Simulation summary

gas-phase reaction Hf(CH3O)(MeCp)2(CH3) + HOSiH2OSiH2OH → Hf(OSiH2OSiH2OH)(MeCp)2(CH3) + CH3OH, second reactant: a molecular model of a pair of neighbouring silanols; surface modeled: silica by transition-state theory with Eckart tunneling on PBE0-D3(BJ)//ωB97X-D3(BJ) (remark: not checked against measurements; a proton relay through the neighboring OH wasn't searched, and can be far lower; overstated, as the saddle lies below the reactants) -> log10 k at 100 °C (high-pressure limit, k in cm³ molecule⁻¹ s⁻¹) -15.0, log10 k at 200 °C (high-pressure limit, k in cm³ molecule⁻¹ s⁻¹) -15.7, log10 k at 300 °C (high-pressure limit, k in cm³ molecule⁻¹ s⁻¹) -16.2, log10 k at 400 °C (high-pressure limit, k in cm³ molecule⁻¹ s⁻¹) -16.4
dissociation of an isolated CH2OH molecule into HOCH and H⁻ upon capture of a free electron, parent molecule: hydroxymethyl radical by B2GP-PLYP-D3(BJ)//ωB97X-D3(BJ) (remark: not checked against measurements) -> thermochemical threshold at 0 K 3.03 eV
antipolar orthorhombic (Pbca) Hf0.5Zr0.5O2 with Sb on 12.5% of the cation sites and compensating vacancies on 3.12% of the O sites, stress-free, one quasi-random Hf14Zr14Sb4O62 cell by PBEsol (remark: not checked against measurements) -> shortest edge length of the pseudo-cubic unit cell 5.061 Å, length of the middle pseudocubic axis 5.113 Å, length of the longest pseudocubic cell edge 5.245 Å
O_i defect in amorphous In-Ga-Zn oxide, cation ratio In:Ga:Zn = 1:1:4, at a site where it rests at charge 0 as a peroxide ion, with O bonded to Zn at 2.02 Å, Zn at 2.06 Å, In at 2.62 Å, and O bonded to Zn at 2.03 Å, Zn at 2.05 Å, Zn at 2.10 Å by r2SCAN (remark: a learned potential made the glass; not checked against measurements, and a related check on crystals missed; a single hole may be bound too weakly; one site in one model) -> charge-state transition level (0/−) under the CBM 0.63 eV, charge-state transition level (−/2−) under the CBM 0.50 eV, charge-state transition level (0/−) referenced to the VBM 0.57 eV, charge-state transition level (−/2−) referenced to the VBM 0.70 eV
reaction of adsorbed Zn(C2H5)2 with adsorbed MoF5 to form adsorbed Zn(C2H5)2F and MoF4 on Mo(110) by rev-vdW-DF2 (remark: this method puts whole depositions too far uphill; a bond is so stretched that an adsorbate may be little more than its pieces) -> reaction energy E_rxn, non-interacting separate adsorbates -0.42 eV
gaseous WHF5, name: pentafluorohydridotungsten by binary-encounter-Bethe (BEB) theory on Hartree-Fock orbitals with an ωB97M-V threshold (remark: not checked against measurements; Hartree-Fock's electronic state may differ from DFT's) -> k_ion (Maxwellian electrons, kBT = 2 eV) 1.7e-17 m³/s, k_ion (Maxwellian electrons, kBT = 3 eV) 2.6e-16 m³/s, k_ion (Maxwellian electrons, kBT = 5 eV) 3.2e-15 m³/s, k_ion (Maxwellian electrons, kBT = 10 eV) 2.9e-14 m³/s
aqueous In-As scission with HF as the etching species (In(OH)2(H2O)-AsH2 cluster for InAs), 3 further explicit waters, etchant at 1 mol/L, a path on which the metal first binds the new group by ωB97M-V/C-PCM//B3LYP-D4 (remark: this method missed its lab check; no saddle was found, so a constrained structure stands in for it; includes the metal's uptake of water; the metal may hold too few waters) -> G_rel of the 1st TS (forming In–F bond, 25 °C, zero at separated reactants) 11.1 kJ mol⁻¹
the gas-phase dissociative ionization e⁻ + AlF(NH2) → AlF + NH2⁺ + 2 e⁻ by B2GP-PLYP-D3(BJ)//ωB97X-D3(BJ) (remark: not checked against measurements) -> thermochemical threshold at 0 K 13.46 eV
polar orthorhombic (Pca21) HfO2, (111) film at -2% biaxial strain, uniform polarization reversal with the polar and spacer layers swapping roles by PBEsol (remark: not checked against measurements) -> ferroelectric switching barrier 64.1 meV per formula unit, half the switched polarization along c 58.3 μC cm⁻²
amorphous InGaZnO4 of low density (4.75 g/cm³), In atom (neighbours O at 2.07, 2.10, 2.11, 2.12 and 2.24 Å; nearest metal Ga at 2.84 Å; 5.09 Å from the defect) at an O vacancy (charge +1; the missing O was bonded to 1 In and 2 Ga; nearest metals In at 1.8 Å, Ga at 1.8 Å, Ga at 2.8 Å, Ga at 3.2 Å and Zn at 3.6 Å) by LAK on r²SCAN geometries (remark: not checked against measurements; a learned potential made the glass; the isotropic part lacks core polarization; this form is never the stable one in HSE06) -> isotropic ¹¹⁵In HFCC 201 MHz, principal ¹¹⁵In hyperfine coupling constant of least magnitude 195 MHz, A_mid(¹¹⁵In) (hyperfine principal value of intermediate magnitude) 195 MHz, largest-magnitude principal value of the ¹¹⁵In hyperfine tensor 214 MHz
polar Pca2₁ phase of HfO2 with 6.25 cat.% Gd and compensating vacancies on 1.56% of O sites, (001) film at -2% biaxial strain, one quasi-random Hf30Gd2O63 cell by r²SCAN+rVV10 -> crystal density 10.605 g/cm3, effective phonon frequency of the polar modes 320 cm^-1
SOCl2 on the Ru(0001) surface covered by one monolayer of H occupying fcc threefold hollows, coverage 0.99 per nm², intact by r²SCAN+rVV10 -> shortest nonbonded S···Ru distance between adsorbate S and surface Ru 3.42 Å, largest change in S–Cl bond distance upon adsorption 0.012 Å, largest change in S–O bond distance upon adsorption 0.000 Å